Computed values

crystal  space group  functional  result
C₅H₄Cl₂N₂O  Pna2₁  r²SCAN+rVV10  electron density-of-states effective mass 11 m_e; effective density of states for electrons at T = 300 K 9.8e+20 cm⁻³; ΔE to next CB 0.00 eV; effective mass of a hole (m*_h) 5.4 m_e; hole DOS effective mass 10 m_e; N_V (300 K) 8.4e+20 cm⁻³
HgO₆TeTi  P3̄1c  r²SCAN  electron density-of-states effective mass 0.40 m_e; effective density of states for electrons at T = 300 K 6.4e+18 cm⁻³; ΔE to next CB 0.39 eV; effective mass of a hole (m*_h) 1.2 m_e; hole DOS effective mass 2.7 m_e; N_V (300 K) 1.1e+20 cm⁻³
Y₅Pd₄Pt intermetallic  P4/mmm  r²SCAN  electron occupation of the 4d subshell per yttrium atom 2.0; centroid of the occupied Y 4d PDOS (E_F = 0) -2.58 eV; electron occupation of the 4d subshell per palladium atom 9.3; centroid of the occupied Pd 4d PDOS (E_F = 0) -3.42 eV; electron occupation of the 5d subshell per platinum atom 9.0; centroid of the occupied Pt 5d PDOS (E_F = 0) -3.56 eV
CdTlSb (cadmium thallium antimonide)  Pnma  r²SCAN+rVV10  interband absorption edge 0.52 eV; opaque-surface solar absorptance α_sol 42 %; luminous transmittance T_lum for a 10 nm thin film 11 %; width of the photon-energy range with hyperbolic dispersion 0.00 eV; ⟨ε_2^inter⟩ (800–2500 nm) 21
Ag₂AsBPd₆  R3̄  r²SCAN  ρλ along the worst axis 25.8 ×10⁻¹⁶ Ω m²
LaScGe₃ (lanthanum scandium germanide)  P6₃/mmc  r²SCAN  Bader volume averaged over La sites 22.9 Å3; Bader volume averaged over Sc sites 11.6 Å3; Bader volume averaged over Ge sites 25.7 Å3
Co₅Rh intermetallic  Cmmm  r²SCAN  imaginary part of the interband dielectric function at 3 eV 16; imaginary part of the interband dielectric function at 5 eV 5.0
Rb4AgAuP2  C2/m  r²SCAN with spin–orbit coupling  valence-band spin-splitting energy 0.00 meV; spin-splitting coefficient α_VB 0.00 eV Å; conduction-electron spin splitting 0.00 meV; conduction band spin splitting parameter α_c 0.00 eV Å
ZrPdSi₃ (zirconium palladium silicide)  P2/m  r²SCAN  bare conduction-electron plasma energy E_p 3.22 eV; lowest principal unscreened plasma frequency 2.38 eV; lowest bulk plasmon energy 18.19 eV; opaque-surface solar absorptance α_sol 43 %; luminous transmittance T_lum for a 10 nm thin film 19 %; width of the photon-energy range with hyperbolic dispersion 0.00 eV
Sr₃AlSb₃ (strontium aluminum antimonide)  Pnma  r²SCAN+rVV10  effective hole mass parallel to b 0.19 m_e; c-axis hole effective mass 0.89 m_e; m_h* (∥ a) 0.99 m_e
Ta₂RhGa₃ intermetallic  P6₃/mmc  r²SCAN  formation enthalpy -0.44 eV per atom
Ag₂Sc₂NpSe₆ (silver scandium neptunium selenide)  C2/m  r²SCAN+rVV10  E_above_hull 39 meV per atom; cohesive energy E_c 4.61 eV per atom; density 6.30 g/cm3; E_form (SOC) -1.338 eV per atom
Rh₂HfIn intermetallic  P4/mmm  r²SCAN  lightness (L*) 74; a* -1; CIELAB b* (+ yellow, − blue) 8; chroma (C*_ab) 8
NaSrIrH₆ (sodium strontium iridium hydride)  F4̄3m  r²SCAN  distance between the nearest iridium and hydrogen atoms 1.67 Å; distance between the nearest sodium and hydrogen atoms 2.64 Å; distance between the nearest strontium and hydrogen atoms 2.64 Å
La3Ru3Al  Cmcm  r²SCAN  distance between the nearest ruthenium and aluminum atoms 2.55 Å; Ru–Ru nearest-neighbor distance 2.77 Å; distance between the nearest lanthanum and ruthenium atoms 2.90 Å
Sr₂Rh₃Bi₄ intermetallic  Fmmm  r²SCAN+rVV10  electron occupation of the 4d subshell per rhodium atom 8.5; centroid of the occupied Rh 4d PDOS (E_F = 0) -2.38 eV; electron occupation of the 6s subshell per bismuth atom 1.8; centroid of the occupied Bi 6s PDOS (E_F = 0) -11.29 eV; electron occupation of the 6p subshell per bismuth atom 3.5; centroid of the occupied Bi 6p PDOS (E_F = 0) -3.12 eV
Ca₂OP₂Sr₂  I4/mmm  r²SCAN  C11 136 GPa; C12 29.1 GPa; C13 26.6 GPa; C33 118 GPa; C44 38.7 GPa; C66 50.4 GPa
CaIn₂P₂ (calcium indium phosphide)  R3̄m  r²SCAN+rVV10 shifted to the HSE06 gap  long-wavelength limit of the optical refractive index n_∞ 3.17; high-frequency dielectric constant 10.1; optical constant n at 589 nm 3.71; birefringence in the long-wavelength limit 0.193; birefringence at a wavelength of 589 nm 0.345; absorption threshold for vertical transitions at α = 1 μm⁻¹ 1.50 eV
BaAu2Te2  Pnma  r²SCAN+rVV10  formation enthalpy -0.83 eV per atom
RbAgGa₂Br₈ (rubidium silver gallium bromide)  P3̄  HSE  theoretical band gap 3.74 eV
Na₃Ce₃ThS₈ (sodium cerium thorium sulfide)  R3̄m  r²SCAN+rVV10 shifted to the HSE06 gap  long-wavelength limit of the optical refractive index n_∞ 2.08; high-frequency dielectric constant 4.31; optical constant n at 589 nm 2.14; birefringence in the long-wavelength limit 0.141; birefringence at a wavelength of 589 nm 0.160; V-number 23
Hf₃Mn₂Zn intermetallic  P4/mmm  r²SCAN  avg. Bader charge (Hf) 1.01 e; avg. Bader charge (Mn) -0.96 e; avg. Bader charge (Zn) -1.12 e
Cu2B2Se3S  C2  r²SCAN shifted to the HSE06 gap  long-wavelength limit of the optical refractive index n_∞ 2.81; high-frequency dielectric constant 7.90; optical constant n at 589 nm 3.02; birefringence in the long-wavelength limit 0.068; birefringence at a wavelength of 589 nm 0.092; absorption threshold for vertical transitions at α = 1 μm⁻¹ 3.07 eV
AgNiAlF₆ (silver nickel aluminum fluoride)  P3̄1c  r²SCAN+U  pressure derivative of the band gap -37.7 meV/GPa; theoretical band gap volume deformation potential 2.10 eV; theoretical direct-gap volume deformation potential a_V 2.10 eV; volume dependence of the magnetic moment, ∂ln m/∂ln V 0.00; B 55.6 GPa
La7GeBi2N2  I4/mmm  r²SCAN+rVV10  C11 124 GPa; C12 30.9 GPa; C13 37.1 GPa; C33 127 GPa; C44 24.3 GPa; C66 35.4 GPa
YIrPdIn intermetallic  F4̄3m  r²SCAN  Y 4d projected DOS at the Fermi level (states/eV per Y atom) 0.44; Ir 5d projected DOS at the Fermi level (states/eV per Ir atom) 0.48; Pd 4d projected DOS at the Fermi level (states/eV per Pd atom) 0.25; In 5s projected DOS at the Fermi level (states/eV per In atom) 0.058; In 5p projected DOS at the Fermi level (states/eV per In atom) 0.41
LaMg₃P₃ (lanthanum magnesium phosphide)  P6₃/mmc  r²SCAN  elastic shear modulus 39.7 GPa; tensile modulus 98.7 GPa; Poisson's coefficient ν 0.24; density 3.07 g/cm3; B 64.2 GPa; universal anisotropy index A^U 0.06
Au₇Sn₅ intermetallic  P1̄  r²SCAN  Au 5d projected DOS at the Fermi level (states/eV per Au atom) 0.080; Sn 5s projected DOS at the Fermi level (states/eV per Sn atom) 0.075; Sn 5p projected DOS at the Fermi level (states/eV per Sn atom) 0.48
Pt8Zn  I4/mmm  r²SCAN  electron occupation of the 5d subshell per platinum atom 9.0; centroid of the occupied Pt 5d PDOS (E_F = 0) -3.37 eV; electron occupation of the 3d subshell per zinc atom 10; centroid of the occupied Zn 3d PDOS (E_F = 0) -7.16 eV
Ti₅NbGa₃ intermetallic  P6₃/mcm  r²SCAN  avg. Bader charge (Ti) 0.90 e; avg. Bader charge (Nb) 0.14 e; avg. Bader charge (Ga) -1.54 e
RbMgRhCl₆ (rubidium magnesium rhodium chloride)  P312  r²SCAN+rVV10  Bader volume averaged over Rb sites 28.3 Å3; Bader volume averaged over Mg sites 5.4 Å3; Bader volume averaged over Rh sites 13.2 Å3; Bader volume averaged over Cl sites 29.9 Å3
Na2PtI6  R-3  r²SCAN+rVV10  mean atomic volume 34.8 Å^3/atom